First-principles data

* AgCdInF6 [P42nm]: r2SCAN main component Vzz of the EFG tensor at Ag 3.36 ×10²¹ V/m², electric field gradient asymmetry η at the silver nucleus 0.92, main component Vzz of the EFG tensor at Cd 3.64 ×10²¹ V/m², electric field gradient asymmetry η at the cadmium nucleus 0.04, main component Vzz of the EFG tensor at In 3.49 ×10²¹ V/m², electric field gradient asymmetry η at the indium nucleus 0.45
* B₂GeIr₅Zn₂ [#127]: r2SCAN main component Vzz of the EFG tensor at Zn 2.93 ×10²¹ V/m², electric field gradient asymmetry η at the zinc nucleus 0.52, magnitude of e²qQ/h at the Zn site 8.65 MHz, highest nuclear quadrupole resonance frequency of zinc 2.48 MHz, main component Vzz of the EFG tensor at Ge 9.27 ×10²¹ V/m², electric field gradient asymmetry η at the germanium nucleus 0.00
* CuMnNiSe₄ [#74]: r2SCAN main component Vzz of the EFG tensor at Cu -0.48 ×10²¹ V/m², electric field gradient asymmetry η at the copper nucleus 0.77, magnitude of e²qQ/h at the Cu site 2.54 MHz, highest nuclear quadrupole resonance frequency of copper 1.39 MHz, main component Vzz of the EFG tensor at Ni -0.72 ×10²¹ V/m², electric field gradient asymmetry η at the nickel nucleus 0.73
* C₁₀H₁₈N₄O₂ [#18]: r2SCAN+rVV10 main component Vzz of the EFG tensor at O -14.4 ×10²¹ V/m², electric field gradient asymmetry η at the oxygen nucleus 0.25, magnitude of e²qQ/h at the O site 8.92 MHz, highest nuclear quadrupole resonance frequency of oxygen 2.64 MHz
* Ru₂Sn₃Sr [#63]: r2SCAN main component Vzz of the EFG tensor at Sr -4.67 ×10²¹ V/m², electric field gradient asymmetry η at the strontium nucleus 0.28, magnitude of e²qQ/h at the Sr site 34.4 MHz, highest nuclear quadrupole resonance frequency of strontium 5.70 MHz, main component Vzz of the EFG tensor at Ru 2.96 ×10²¹ V/m², electric field gradient asymmetry η at the ruthenium nucleus 0.89
* CaTiBi3 [Pbcm]: r2SCAN+rVV10 main component Vzz of the EFG tensor at Ca -0.73 ×10²¹ V/m², electric field gradient asymmetry η at the calcium nucleus 0.54, magnitude of e²qQ/h at the Ca site 0.721 MHz, highest nuclear quadrupole resonance frequency of calcium 0.150 MHz, main component Vzz of the EFG tensor at Ti -2.60 ×10²¹ V/m², electric field gradient asymmetry η at the titanium nucleus 0.26
* Al₂Ba₂LaSb₄ [#12]: r2SCAN+rVV10 main component Vzz of the EFG tensor at Ba 1.23 ×10²¹ V/m², electric field gradient asymmetry η at the barium nucleus 0.24, magnitude of e²qQ/h at the Ba site 7.02 MHz, highest nuclear quadrupole resonance frequency of barium 3.54 MHz, main component Vzz of the EFG tensor at La 7.15 ×10²¹ V/m², electric field gradient asymmetry η at the lanthanum nucleus 0.27
* Ba₂Cu₂NpS₅ [#12]: r2SCAN main component Vzz of the EFG tensor at Ba -5.75 ×10²¹ V/m², electric field gradient asymmetry η at the barium nucleus 0.83, magnitude of e²qQ/h at the Ba site 32.8 MHz, highest nuclear quadrupole resonance frequency of barium 18.2 MHz, main component Vzz of the EFG tensor at Cu 1.89 ×10²¹ V/m², electric field gradient asymmetry η at the copper nucleus 0.07